Computed values

Crystal, Space group, Case, Method, Remark, Highest optical phonon frequency at Γ [cm⁻¹], experimental value
TiAuZn2, P4/mmm, -, MACE-MPA-0 (machine-learned potential), without LO-TO splitting, 210, -
NiSi2P3, Imm2, "+3% uniaxial strain along [100], other dimensions held", DFT-r2SCAN, without LO-TO splitting, 498, -
Ga2AlBAs4, R3m, -, PET-MAD-S 1.6 (machine-learned potential), without LO-TO splitting, 627, -
Pd3In, Pm-3m, uniaxial strain ε = +0.8% along [110], WC, without LO-TO splitting, 207, -
Mg2Pb2SnS5, R3m, P = 3 GPa, DFT-PBEsol, without LO-TO splitting, 328, -
Pb3Hg2ZnS6, P3m1, -, DFT-PBEsol, without LO-TO splitting, 306, -
SnPtS2Se2, P-6m2, -, optB86b-vdW, without LO-TO splitting, 291, -
Sr2SbCl, R-3m, -, DFT-r2SCAN, without LO-TO splitting, 139, -
Na2GeBr2Cl2, Cmmm, uniaxial strain ε = +1% along [010], DFT-PBEsol, without LO-TO splitting, 211, -
Ir2O3, R-3c, -, DFT-PBEsol, without LO-TO splitting, 621, -
RbCsMgBrCl3, I4mm, "biaxial ε∥ = +3%, (001) plane", DFT-r2SCAN, without LO-TO splitting, 284, -
Zr2Pt2GaAl, P-6m2, -, DFT-PBEsol, without LO-TO splitting, 328, -
ordered In0.5Al0.5P, I-42d, "biaxial ε∥ = -3%, (001) plane", HISS+SOC, without LO-TO splitting, 475, -
La2InCd, P4/mmm, -, DFT-HSE06, without LO-TO splitting, 104, -
InAl5AsSb5, P3m1, "biaxial ε∥ = -1.5%, (11-20) plane", DFT-PBEsol, without LO-TO splitting, 363, -
vanadium aluminum carbide, R3m, -, DFT-PBEsol, without LO-TO splitting, 726, -
CsGeSbI6, P312, at 1 GPa, DFT (LDA), without LO-TO splitting, 174, -
BSH, P21/m, lattice fixed to that of BSF, rev-vdW-DF2, without LO-TO splitting, 2578, -
NaTbO2, I41/amd, "biaxial ε∥ = +0.5%, (001) plane", PET-OMat-S (machine-learned potential), without LO-TO splitting, 408, -
LaTiAu2Ga, I-4m2, -, PET-MAD-S 1.6 (machine-learned potential), without LO-TO splitting, 210, -
rock-salt ZrC, Fm-3m, -, CHGNet 0.3.0 (machine-learned potential), without LO-TO splitting, 349, "zone-centre TO phonon 13 THz, or 434 cm⁻¹ (zone-centre optical mode, TO and LO not distinguished)"
LaRhNiGa2, I-4m2, -, PET-OMat-S (machine-learned potential), without LO-TO splitting, 247, -
BaB2PbO6, R-3, -, DFT-HSE06, without LO-TO splitting, 1234, -
Ge4AsP3, I4mm, at 9 GPa, MACE-MPA-0 (machine-learned potential), without LO-TO splitting, 322, -